{"compound": "m-HfO₂", "system": "vacancy-tungsten pair (VHf–WHf), charge -1, spin 1/2, about C1 symmetry, nucleus: O with 4 Hf at 2.12 to 2.25 Å, 2.74 Å from the atom with the most spin", "method": "HSE06 hybrid DFT", "remark": "this charge is never the stable one", "smallest-magnitude principal value of the ¹⁷O hyperfine tensor [MHz]": -0.78, "¹⁷O HFC principal value Aii (second largest in magnitude) [MHz]": -0.82, "¹⁷O A-tensor eigenvalue of largest magnitude [MHz]": -10.5, "core-polarization contribution to the ¹⁷O isotropic hyperfine coupling constant [MHz]": 2.38}
{"compound": "monoclinic ZrO₂", "system": "niobium-chlorine pair (NbZr–ClO), charge 0, spin 1, on the O site with 3 Zr at a mean 2.09 Å, about C1 symmetry, nucleus: O with 3 Zr at 2.15 to 2.24 Å and 1 Nb at 2.24 Å, 2.24 Å from the atom with the most spin", "method": "HSE06 hybrid DFT", "smallest-magnitude principal value of the ¹⁷O hyperfine tensor [MHz]": -1.05, "¹⁷O HFC principal value Aii (second largest in magnitude) [MHz]": 1.05, "¹⁷O A-tensor eigenvalue of largest magnitude [MHz]": 3.54, "core-polarization contribution to the ¹⁷O isotropic hyperfine coupling constant [MHz]": 0.55}
{"compound": "rutile (TiO₂)", "system": "osmium-on-titanium substitution (OsTi), charge 0, spin 1, about D2h symmetry, nucleus: O with 1 Os at 1.95 Å and 2 Ti at 2.00 Å, 1.95 Å from the atom with the most spin, mean of 2 alike", "method": "HSE06 hybrid DFT", "smallest-magnitude principal value of the ¹⁷O hyperfine tensor [MHz]": -1.58, "¹⁷O HFC principal value Aii (second largest in magnitude) [MHz]": -7.03, "¹⁷O A-tensor eigenvalue of largest magnitude [MHz]": 8.47, "core-polarization contribution to the ¹⁷O isotropic hyperfine coupling constant [MHz]": 5.75}
{"compound": "zinc-blende SiGe", "space_group": "F-43m, cubic", "system": "oxygen-fluorine pair (Oᵢ–Fᵢ), an ordered alloy, charge 0, spin 1/2, about Cs symmetry, nucleus: O with 1 Si at 1.62 Å and 1 Ge at 1.86 Å, part of the defect, 2.61 Å from the atom with the most spin", "method": "HSE06 hybrid DFT", "remark": "this charge is never the stable one; sensitive to the k-mesh", "smallest-magnitude principal value of the ¹⁷O hyperfine tensor [MHz]": -53.6, "¹⁷O HFC principal value Aii (second largest in magnitude) [MHz]": -53.8, "¹⁷O A-tensor eigenvalue of largest magnitude [MHz]": -69.8, "core-polarization contribution to the ¹⁷O isotropic hyperfine coupling constant [MHz]": 3.17}
{"compound": "theta-Al₂O₃", "system": "nitrogen-fluorine pair (NO–FO), charge -1, spin 1/2, on the O site with 3 Al at a mean 1.83 Å and the O site with 4 Al at a mean 1.93 Å, about C1 symmetry, nucleus: O with 3 Al at 1.77 to 1.79 Å, 1.77 Å from the atom with the most spin", "method": "HSE06 hybrid DFT", "remark": "this charge is never the stable one", "smallest-magnitude principal value of the ¹⁷O hyperfine tensor [MHz]": -150, "¹⁷O HFC principal value Aii (second largest in magnitude) [MHz]": -152, "¹⁷O A-tensor eigenvalue of largest magnitude [MHz]": -186, "core-polarization contribution to the ¹⁷O isotropic hyperfine coupling constant [MHz]": 6.14}
{"compound": "zincite (ZnO)", "system": "vacancy-sulfur pair (VZn–SO), charge -1, spin 1/2, about Cs symmetry, nucleus: O with 4 Zn at 1.96 to 1.98 Å, 3.48 Å from the atom with the most spin, mean of 2 alike", "method": "HSE06 hybrid DFT", "remark": "this charge is never the stable one", "smallest-magnitude principal value of the ¹⁷O hyperfine tensor [MHz]": 0.17, "¹⁷O HFC principal value Aii (second largest in magnitude) [MHz]": 0.21, "¹⁷O A-tensor eigenvalue of largest magnitude [MHz]": -7.93, "core-polarization contribution to the ¹⁷O isotropic hyperfine coupling constant [MHz]": 2.21}
{"compound": "cubic Y2O3", "space_group": "Ia-3", "system": "Ti on Y's site, charge +2, spin 1/2, on the Y site with 6 O at a mean 2.28 Å, about C1 symmetry, nucleus: O with 1 Ti at 1.96 Å and 3 Y at 2.39 to 2.53 Å, 2.94 Å from the atom with the most spin", "method": "HSE06 hybrid DFT", "smallest-magnitude principal value of the ¹⁷O hyperfine tensor [MHz]": 1.79, "¹⁷O HFC principal value Aii (second largest in magnitude) [MHz]": 1.80, "¹⁷O A-tensor eigenvalue of largest magnitude [MHz]": -17.6, "core-polarization contribution to the ¹⁷O isotropic hyperfine coupling constant [MHz]": 5.48}
{"compound": "hafnon (HfSiO₄)", "system": "scandium-on-hafnium substitution (ScHf), charge 0, spin 1/2, about C1 symmetry, nucleus: O with 1 Si at 1.65 Å and 2 Hf at 2.18 to 2.27 Å, 2.45 Å from the atom with the most spin", "method": "HSE06 hybrid DFT", "remark": "a lower, rearranged state exists", "smallest-magnitude principal value of the ¹⁷O hyperfine tensor [MHz]": 1.75, "¹⁷O HFC principal value Aii (second largest in magnitude) [MHz]": 2.63, "¹⁷O A-tensor eigenvalue of largest magnitude [MHz]": -98.7, "core-polarization contribution to the ¹⁷O isotropic hyperfine coupling constant [MHz]": 28.2}
{"compound": "hexagonal La₂O₃", "system": "iron-on-lanthanum substitution (FeLa), charge +2, spin 7/2, about Cs symmetry, nucleus: O with 1 Fe at 1.91 Å and 3 La at 2.61 to 2.85 Å, 1.91 Å from the atom with the most spin", "method": "HSE06 hybrid DFT", "smallest-magnitude principal value of the ¹⁷O hyperfine tensor [MHz]": -8.70, "¹⁷O HFC principal value Aii (second largest in magnitude) [MHz]": -13.4, "¹⁷O A-tensor eigenvalue of largest magnitude [MHz]": -16.7, "core-polarization contribution to the ¹⁷O isotropic hyperfine coupling constant [MHz]": 8.79}
{"compound": "tetragonal GeO₂", "system": "hydrogen-arsenic pair (Hᵢ–As_Ge), charge +1, spin 1/2, about C1 symmetry, nucleus: O with 2 Ge at 1.87 to 1.92 Å and 1 As at 1.95 Å, 1.95 Å from the atom with the most spin", "method": "HSE06 hybrid DFT", "remark": "this charge is never the stable one", "smallest-magnitude principal value of the ¹⁷O hyperfine tensor [MHz]": -92.3, "¹⁷O HFC principal value Aii (second largest in magnitude) [MHz]": -92.9, "¹⁷O A-tensor eigenvalue of largest magnitude [MHz]": -153, "core-polarization contribution to the ¹⁷O isotropic hyperfine coupling constant [MHz]": 15.2}
{"compound": "MgO", "space_group": "Fm-3m", "system": "Na on Mg's site, charge 0, spin 1/2, about Cs symmetry, nucleus: O with 6 Mg at 2.09 to 2.13 Å, 2.9 Å from the atom with the most spin, mean of 2 alike", "method": "HSE06 hybrid DFT", "remark": "HSE06, which gave the structure, may spread the hole too far; its structure isn't quite that of the measured centre", "smallest-magnitude principal value of the ¹⁷O hyperfine tensor [MHz]": 5.08, "¹⁷O HFC principal value Aii (second largest in magnitude) [MHz]": 5.12, "¹⁷O A-tensor eigenvalue of largest magnitude [MHz]": -17.3, "core-polarization contribution to the ¹⁷O isotropic hyperfine coupling constant [MHz]": 6.18}
{"compound": "monoclinic Ga₂O₃", "system": "zinc-tin pair (ZnGa–SnGa), charge +1, spin 1/2, on the Ga site with 4 O at a mean 1.84 Å and the Ga site with 6 O at a mean 2.00 Å, about Cs symmetry, nucleus: O with 2 Ga at 1.80 to 1.88 Å and 1 Zn at 1.87 Å, 2.99 Å from the atom with the most spin, mean of 2 alike", "method": "HSE06 hybrid DFT", "smallest-magnitude principal value of the ¹⁷O hyperfine tensor [MHz]": 1.37, "¹⁷O HFC principal value Aii (second largest in magnitude) [MHz]": 1.46, "¹⁷O A-tensor eigenvalue of largest magnitude [MHz]": -9.67, "core-polarization contribution to the ¹⁷O isotropic hyperfine coupling constant [MHz]": 2.86}
{"compound": "alpha-quartz SiO2", "space_group": "P3221", "system": "Sn on Si's site next to interstitial Li, charge 0, spin 1/2, about C1 symmetry, nucleus: O with 1 Si at 1.59 Å and 1 Sn at 1.97 Å, 1.97 Å from the atom with the most spin", "method": "HSE06 hybrid DFT", "smallest-magnitude principal value of the ¹⁷O hyperfine tensor [MHz]": -92.0, "¹⁷O HFC principal value Aii (second largest in magnitude) [MHz]": -92.3, "¹⁷O A-tensor eigenvalue of largest magnitude [MHz]": -159, "core-polarization contribution to the ¹⁷O isotropic hyperfine coupling constant [MHz]": 17.0}
{"compound": "HfZrO4", "space_group": "Pc", "system": "La on Zr's site next to N on O's site, polar orthorhombic phase, Hf and Zr in alternate (001) planes, charge +1, spin 1/2, on the O site with 2 Hf and 2 Zr at a mean 2.19 Å, about C1 symmetry, nucleus: O with 2 Zr at 2.01 to 2.24 Å and 1 Hf at 2.10 Å, 2.63 Å from the atom with the most spin", "method": "HSE06 hybrid DFT", "smallest-magnitude principal value of the ¹⁷O hyperfine tensor [MHz]": -1.50, "¹⁷O HFC principal value Aii (second largest in magnitude) [MHz]": -1.68, "¹⁷O A-tensor eigenvalue of largest magnitude [MHz]": -14.4, "core-polarization contribution to the ¹⁷O isotropic hyperfine coupling constant [MHz]": 3.28}
{"compound": "tetragonal SrTiO3", "space_group": "I4/mcm", "system": "Rh on Ti's site, charge 0, spin 1/2, about C1 symmetry, nucleus: O with 2 Ti at 1.93 to 1.98 Å and 2 Sr at 2.64 to 2.68 Å, 4.26 Å from the atom with the most spin", "method": "HSE06 hybrid DFT", "remark": "some of the distortion may be the host's own", "smallest-magnitude principal value of the ¹⁷O hyperfine tensor [MHz]": 0.02, "¹⁷O HFC principal value Aii (second largest in magnitude) [MHz]": -0.03, "¹⁷O A-tensor eigenvalue of largest magnitude [MHz]": -3.44, "core-polarization contribution to the ¹⁷O isotropic hyperfine coupling constant [MHz]": 0.85}